Simulation summary

* Ta(CH3)3Cl2 adsorbed on Ta-precovered (17.9 nm⁻²) Al-terminated Al3Ta(110), 1.4 nm² cell: rev-vdW-DF2 (remark: it may split as it lands) longest C-H bond length within the adsorbate 1.16 Å, longest Ta-Cl bond length within the adsorbate 2.95 Å